1. NaYCoWO₆ (space group P2₁): HISS calculated widest gap near the Fermi level 4.398 eV, calculated gap between filled and empty levels 4.398 eV, largest spin moment on one atom 2.710 μB
2. TiNbMoAl₅ (space group P4/mmm), neutral Al on the Mo site, 32-atom cell: r²SCAN density of states within about 0.4 eV of the Fermi level 0.466 states/eV per atom
3. TiB (space group Pnma), Al substituting for B, 1 in 16: HSE density of states within about 0.4 eV of the Fermi level 0.353 states/eV per atom
4. AgGaP2Se6 (space group P-31c), Sn substituting for Ga, 1 in 4: LDA (remark: doubtful: the result may have an error that comes from the set-up or the analysis) calculated widest gap near the Fermi level 0.303 eV; vs experiment: undoped AgGaP2Se6 (β, trigonal): band gap = 1.91 eV
5. KSnH(010) surface (space group P2₁/m), 9.2 Å film: sX-LDA calculated band gap 0.4 eV
6. PdHF₆ (space group C2/m): HSE06+D3(BJ) density of states within about 0.4 eV of the Fermi level 0.275 states/eV per atom
7. TiNb₃Co₈ (space group P3m1), neutral Co monovacancy (site 2 of 4), 36-atom cell: r²SCAN (remark: doubtful) mean outward shift of the defect site's first shell of neighbours -0.094 Å, largest shift of a host atom 0.099 Å
8. TiNb2Ge6 (space group C222), (001) surface, 13.5 Å film: HSE work function 4.2 eV
9. B₃NPAs (space group Cm): r²SCAN formation energy -0.1 eV/atom
10. Al2PAs (space group Pca21), (100) surface, 10.2 Å film: GGA-PBEsol calculated smallest direct gap 1.452 eV
11. Y2ScAlO6 (space group C2/m): HSE lattice constant a 9.324 Å, lattice constant b 5.382 Å, lattice constant c 5.374 Å
12. Ru₄Ir(101̄1) surface (space group R3̄m), 4.6 Å film: LDA work function 5.1 eV